Simulation summary

Calculations on Ti₄Ru(10-10) surface (R-3m) (t_film = 7.7 Å) with DFT-PBEsol yield a work function of 3.56 eV.
With DFT-HSE06, we obtain for Ti₂RuRh(110) surface (Fm-3m) (t_film = 8.6 Å) (remark: doubtful: it includes the strain energy of another functional's geometry) a surface energy of 2.05 J/m2.
Calculations on In4Hf3O12 (P1) with DFT-HSE06 yield a calculated band gap of 4.23 eV.
With DFT-r2SCAN, we obtain for a C-on-N substitution (site 4 of 4) in YSc₄GaN₆ (P2/m) (sublattice concentration 1/12) a substitution energy of 4.15 eV.
Calculations on a neutral Sc-on-Sn antisite defect (next to 4 Sc and 8 Sn) in LaScSn₆ (P4/mmm) (supercell of 32 atoms) with DFT-r2SCAN yield a mean outward shift of the defect site's first shell of neighbours of -0.010 Å and a largest shift of a host atom of 0.198 Å.
Calculations on the (11-20) surface of CoPd2Ni4 (R3m) (6.4 Å film) with optPBE-vdW yield a density of states within about 0.2 eV of the Fermi level of 1.505 states/eV per atom, a spin polarisation near the Fermi level of -72.60 % and a largest spin moment on one atom of 1.937 μB.
As measured, undoped LaGaO3 (orthorhombic perovskite, Pnma) has a band gap of 4.4 eV. With DFT-PBEsol, we obtain for an Y-on-La substitution in rhombohedral lanthanum gallium oxide (sublattice concentration 1/6) a calculated widest gap near the Fermi level of 3.755 eV and a calculated gap between filled and empty levels of 3.755 eV.
Calculations on the (100) surface of Rb2VCl3F (Immm) (8.4 Å film) with DFT-r2SCAN (remark: not the ground state) yield an ionization energy of 2.86 eV.
Calculations on a neutral missing C atom in Cs₂MgFeC₆N₆ (Fm-3m) (32-site supercell, all Δμ = 0 relative to the elemental phases) with PET-OMat-S (machine-learned potential) yield a formation energy of 3.35 eV.
Calculations on La₂NiGaSi₂(100) surface (Imm2) (t_film = 4.1 Å) with DFT-PBEsol yield a density of states within about 0.2 eV of the Fermi level of 0.843 states/eV per atom.
With r²SCAN+D3(BJ), we obtain for Sb substituting for Ti in a sheet of Hf2TiSe6 (1 in 4) a work function of 5.85 eV.
Calculations on a neutral interstitial C atom in Ti₃Pd₅ (Ibam) (32-atom cell, Pd-rich growth conditions) with DFT (LDA) (remark: doubtful: it includes the strain energy of another functional's geometry) yield a formation energy of -0.13 eV.
Calculations on a two-dimensional (2D) nanosheet of ordered In₀.₅Ga₀.₅Se (Pmma) (1 monolayer) with r²SCAN+D4 yield an ionization energy of 6.03 eV.
Calculations on ScIn₂CrS₆ (R3) with MS-PBEl yield a largest spin moment on one atom of 2.925 μB.
With r²SCAN+SOC, we obtain for Sc₃Zn₂Ga (P4/mmm) a calculated band gap of 0.00 eV.
Calculations on a neutral Ge vacancy (site 2 of 9) in Sn3Ge9Si2 (P1) (28-atom cell, from the pure elements) with DFT-PBEsol yield a formation energy of 1.76 eV.
Calculations on a neutral missing Te atom (site 2 of 2) in Cd₂Hg₂SeTe₃ (Pmm2) (32-site supercell, all Δμ = 0 relative to the elemental phases) with MS-B86bl (remark: doubtful: it includes the strain energy of another functional's geometry) yield a formation energy of 1.81 eV.
With DFT-HSE06, we obtain for chalcopyrite cadmium tin diarsenide a calculated gap between filled and empty levels of 0.150 eV.
With optB88-vdW, we obtain for a Ga-on-Al substitution (site 2 of 3) in La₂Ag₃CuAl₄ (P-4m2) (25% Ga doping) a density of states within about 0.4 eV of the Fermi level of 0.642 states/eV per atom.
Calculations on Sc₃Ag₃Te₂Se₄ (C2/m) with DFT-r2SCAN yield a density of 6.083 g/cm³, a mean distance to the nearest neighbour of 2.754 Å, a lattice constant a of 6.930 Å, a lattice constant b of 12.01 Å, a lattice constant c of 6.755 Å and a β of the conventional cell of 90.15 °.
Calculations on a neutral Sc-on-Bi antisite defect in Sc₂Ti₂BiSb (I4mm) (supercell of 30 atoms) with WC yield a density of states within about 0.4 eV of the Fermi level of 1.175 states/eV per atom.
Calculations on Nb₃WMo₈(001) surface (Immm) (t_film = 4.7 Å) with HSEsol yield a work function of 3.84 eV.
Calculations on TiPt4S3Se7 (P3m1) with r²SCAN+D3(BJ) yield a lattice constant a of 3.643 Å and a lattice constant c of 27.08 Å.
Calculations on Ba₂H₃I (P-3m1) with r²SCAN50 yield a calculated widest gap near the Fermi level of 5.528 eV and a calculated gap between filled and empty levels of 5.528 eV.